Computed values

1. wurtzite AlN (space group P6_3mc), Ca-B pair (CaAl–BAl), charge 0, spin 1/2, about Cs symmetry, nucleus: N with 1 B at 1.44 Å, 2 Al at 1.89 Å and 1 Ca at 2.25 Å, 3.36 Å from the atom with the most spin: r²SCAN on HSE06 geometries (remark: in a test radical the isotropic part was over 25% off the all-electron value) isotropic ¹⁴N hyperfine coupling a 1.92 MHz, axial ¹⁴N hyperfine coupling b (A∥ = a + 2b) 1.67 MHz
2. wurtzite GaN (space group P63mc), Li on Ga's site next to O on N's site, charge 0, spin 1/2, about Cs symmetry, nucleus: N with 3 Ga at 1.94 Å, with the most spin: DD-PBE0 on HSE06 geometries isotropic ¹⁴N hyperfine coupling a 25.7 MHz, axial ¹⁴N hyperfine coupling b (A∥ = a + 2b) 34.8 MHz, quadrupole coupling eQVzz/h of ¹⁴N 4.07 MHz, net spin on the atom (in its Voronoi cell) 0.746 electrons
3. hexagonal BN, vacancy-Be pair (VB–BeB), at the measured lattice, charge -1, spin 1/2, about C1 symmetry, nucleus: N with 1 B at 1.44 Å, 1 N at 1.59 Å and 1 Be at 1.75 Å, 2.66 Å from the atom with the most spin: HSE06 isotropic ¹⁴N hyperfine coupling a 15.4 MHz, axial ¹⁴N hyperfine coupling b (A∥ = a + 2b) 2.02 MHz, quadrupole coupling eQVzz/h of ¹⁴N 7.01 MHz, field-gradient asymmetry η 0.02, net spin on the atom (in its Voronoi cell) 0.036 electrons, net s spin on the atom (in its PAW sphere) 0.005 electrons